First-principles data

cleavage of oxygen from surface-bound CCCC(C)O, with CCCCC and O both staying adsorbed, on θ-CuAl<sub>2</sub>(001) terminated by aluminum by harmonic transition-state theory on r2SCAN+rVV10//rev-vdW-DF2 (remark: the same calculation in rev-vdW-DF2 missed its lab check on barriers; the surface itself rearranges) → log10(k<sub>f</sub>/s⁻¹) at 200 °C 5.5, log10(k<sub>f</sub>/s⁻¹) at 300 °C 6.9, log10(k<sub>f</sub>/s⁻¹) at 400 °C 7.9, log10 of the reverse rate constant in s⁻¹ at 300 °C, per site at unit coverages -7.7